Compound	Space group	Case	expt.	Method	Remark	Result
K<sub>2</sub>Au<sub>3</sub>S<sub>2</sub>I	R-3m, rhombohedral	-	-	r²SCAN	-	magnetic moment per atom 0.00 Bohr magnetons per atom
Ag<sub>2</sub>ZnO<sub>2</sub>	P4<sub>1</sub>2<sub>1</sub>2, tetragonal	-	-	r²SCAN	-	ΔE<sub>f</sub> -0.73 eV/atom
AuAsTe	C2/c	temperature: 300, mass of: As, mass: 121.8	-	Boltzmann equation in r²SCAN+rVV10, with As's mass set to 121.8	-	r2SCAN Boltzmann-transport lattice thermal conductivity κ<sub>lat</sub> at room temperature, averaged over x, y and z, with the mass of one element artificially changed 3.40 W m⁻¹ K⁻¹; phonon thermal conductivity κ<sub>ph</sub> in the highest-κ direction at room temperature, from the Boltzmann equation with r2SCAN and a modified mass for one element 4.63 W m⁻¹ K⁻¹; r2SCAN BTE phonon thermal conductivity κ<sub>ph</sub> in the direction of poorest heat conduction at room temperature, with one element assigned a different mass 1.72 W m⁻¹ K⁻¹; lattice thermal conductivity anisotropy κ<sub>max</sub>/κ<sub>min</sub> at room temperature with one element's mass changed (BTE, r2SCAN) 2.69; r2SCAN BTE isotope-pure κ<sub>ph</sub> at room temperature, averaged over directions, with one element assigned a different mass 3.42 W m⁻¹ K⁻¹; average frequency-normalised phonon broadening at room temperature from Boltzmann transport in r2SCAN with a modified mass for one element 0.86 %
PbBi2MgTi2O9	P1	-	-	HSE06	-	atomic volume 13.7 Å3/atom
cristobalite-type germanium oxide	P4<sub>1</sub>2<sub>1</sub>2, tetragonal	-	-	r²SCAN	-	magnetic moment per atom 0.00 Bohr magnetons per atom
VSO<sub>4</sub>	Cmcm, orthorhombic	temperature: 300	-	Boltzmann equation in r²SCAN	without scattering by spins	isotropic average of the lattice thermal conductivity tensor at room temperature (Boltzmann transport, r2SCAN meta-GGA) 14.36 W m⁻¹ K⁻¹; minimum over directions of the r2SCAN lattice thermal conductivity (LTC) at room temperature 11.6 W m⁻¹ K⁻¹; lattice thermal conductivity anisotropy ratio κ<sub>max</sub>/κ<sub>min</sub> at room temperature (BTE, r2SCAN) 1.61
Be<sub>6</sub>SiO<sub>8</sub>	I-42m, tetragonal	-	-	r²SCAN	-	B<sub>0</sub> 195 GPa
BeGa<sub>2</sub>O<sub>4</sub>	Pnma, orthorhombic	(1 0 0) surface plane	-	r²SCAN	-	surface energy σ 1.34 J/m^2
Al<sub>3</sub>BC	P6<sub>3</sub>/mmc, hexagonal	-	-	r²SCAN	-	shear modulus 141 GPa; Young's modulus 324 GPa
Ba<sub>4</sub>HfTi<sub>3</sub>O<sub>12</sub>	R3m, rhombohedral	-	-	r²SCAN	without LO-TO splitting	highest phonon wavenumber at q = 0 (without LO–TO splitting) 768 cm-1
Zn<sub>10</sub>Si<sub>9</sub>As<sub>4</sub>P<sub>12</sub>Te<sub>4</sub>	I-4, tetragonal	-	-	r²SCANh, of the electrons alone, at long wavelengths	-	index of refraction (n) 3.066; optical anisotropy Δn 0.004
Pd5Ag3Au4	P-4m2	spin-orbit: if heavy	-	Ziman's formula (on r²SCAN's electron-phonon coupling, with PBEsol's spin-orbit correction)	-	d ln ρ<sub>e</sub>-ph/dT at room temperature (r2SCAN, SOC-corrected where applicable) 0.351 % per K
BaPbMnTiO<sub>6</sub>	R3m, rhombohedral	-	-	r²SCAN+U	-	atomic volume 12.1 Å3/atom
Ga3AlAs4	I-42m	-	-	HSEsol	-	magnetic moment per atom 0.00 Bohr magnetons per atom
DyS2	P21/c	-	-	HSE06	4f levels left out	calculated bandgap 0.99 eV
Zr6Re2Os	Cmcm	-	-	r²SCAN	-	ΔE<sub>f</sub> -0.28 eV/atom
Ta<sub>2</sub>IrAl<sub>3</sub>	P6<sub>3</sub>/mmc, hexagonal	(21-30) surface plane	-	r²SCAN	-	work function Φ 4.08 eV
MgTiMoO<sub>6</sub>	P3, trigonal	-	-	r²SCANh	without LO-TO splitting	highest phonon wavenumber at q = 0 (without LO–TO splitting) 845 cm-1
MgCrRhS<sub>4</sub>	Imma, orthorhombic	-	-	r²SCAN	-	atomic volume 18.6 Å3/atom
Al<sub>2</sub>O<sub>3</sub> (aluminium oxide)	Pmc2<sub>1</sub>, orthorhombic	-	Al2O3 (rhombohedral, R-3c): formation enthalpy = -1675.7 kJ/mol (298 K)	r²SCAN	-	ΔE<sub>f</sub> -3.24 eV/atom
SrIrO<sub>3</sub>	Cmcm, orthorhombic	(1 3 0) surface plane	-	r²SCAN	-	surface energy σ 1.17 J/m^2
La<sub>3</sub>BiThO<sub>4</sub>Te	P4/nmm, tetragonal	-	-	HSE06	-	magnetic moment per atom 0.00 Bohr magnetons per atom
Hf3ZrO8	P1	-	-	r²SCAN	without LO-TO splitting	highest phonon wavenumber at q = 0 (without LO–TO splitting) 737 cm-1
Hf<sub>3</sub>Be<sub>2</sub>C<sub>4</sub>	R-3m, rhombohedral	-	-	r²SCAN	-	theoretical density 10.38 g/cm^3; E<sub>hull</sub> (compound itself excluded from the hull) 35 meV/atom; energy of cohesion 7.16 eV/atom; DOS(E<sub>F</sub>) 0.10 per eV per atom
InSn2Br5	I4/mcm	-	-	r²SCAN+rVV10	-	ΔE<sub>f</sub> -0.81 eV/atom
Rb<sub>2</sub>Tl<sub>2</sub>HgMn<sub>5</sub>Te<sub>8</sub>	P2<sub>1</sub>2<sub>1</sub>2, orthorhombic	-	-	HSE06	-	calculated bandgap 1.84 eV
Y<sub>2</sub>SnTe<sub>4</sub>	P4/mmm, tetragonal	-	-	r²SCAN+rVV10	-	ΔE<sub>f</sub> -1.11 eV/atom
Zr<sub>2</sub>Ta<sub>3</sub>C<sub>4</sub>O	R-3m, rhombohedral	-	-	PBEsol with the coupling to phonons	-	Sommerfeld coefficient 16.16 mJ/(mol K²)
Sr<sub>4</sub>Sb<sub>2</sub>Te	I-42d, tetragonal	temperature: 300	-	Boltzmann equation in PET-MAD, on a structure that the potential relaxed and DFT didn't	-	average phonon thermal conductivity at room temperature from Boltzmann transport with an ML potential 1.53 W m⁻¹ K⁻¹; lattice thermal conductivity along the most conductive direction at room temperature from the Boltzmann transport equation with a machine-learned potential 1.64 W m⁻¹ K⁻¹; MLIP-BTE phonon thermal conductivity at room temperature, minimised over all directions 1.48 W m⁻¹ K⁻¹; ratio of largest to smallest principal lattice thermal conductivity at room temperature from the phonon Boltzmann equation with a machine-learnt potential 1.11; orientation-averaged phonon thermal conductivity at room temperature excluding phonon-isotope scattering (BTE with MLIP force constants) 1.54 W m⁻¹ K⁻¹; MLIP-BTE average phonon linewidth normalized by frequency at room temperature 1.43 %
Te<sub>7</sub>S<sub>2</sub>	C2, monoclinic	(1 1 0) surface plane	-	r²SCAN+rVV10	-	surface energy σ 0.23 J/m^2
MgBe<sub>4</sub>S<sub>5</sub>	P2<sub>1</sub>, monoclinic	(1 0 -2) surface plane	-	r²SCAN+rVV10	-	E<sub>vac</sub> − E<sub>VBM</sub> 6.99 eV
HfZrRuPtSnTe	Pmm2, orthorhombic	-	-	r²SCAN	-	B<sub>0</sub> 145 GPa